Computed values

amorphous SiO<sub>2</sub> with 4.1 OH groups/nm², C atom (in a molecule with no bond to the surface; bonded to 3 H and N; one of 2 alike) of intact adsorbed SiMe3(NMe2), coverage 0.69 per nm² / PBEsol ΔSCF on r2SCAN+rVV10 geometries (remark: its lab check passed, but had no case like this; one small patch, and a learned potential made the glass; the surface is metastable, as it has a lower form) / binding energy E<sub>b</sub> of the carbon 1s level with respect to the vacuum level of the surface without adsorbates (calibrated to one measured line) 291.28 eV